Simulation summary

crystal, system, method, remark, "W 4f7/2 binding energy (referenced to the Fermi level, calibrated to one measured line) [eV]", XPS chemical shift of W 4f7/2 from the substrate component [eV], initial-state component of the W 4f7/2 binding energy shift with respect to the substrate line [eV], final-state (screening) contribution to the W 4f7/2 binding energy shift from the substrate line [eV]
adsorbate-free W (110) facet, "surface W atom (bonded to 10 W, and to Cl of the adsorbate; level with the adsorbate-free surface's top heavy atom; one of 3 alike) beside intact adsorbed SiCl4, adsorbed at a surface density of 0.88 × 10¹⁴ per cm²", r²SCAN ΔSCF on r²SCAN+rVV10 geometries, "its lab check passed, but had no case like this; at best metastable, as a reacted form is lower", 31.20, -0.19, -0.01, -0.18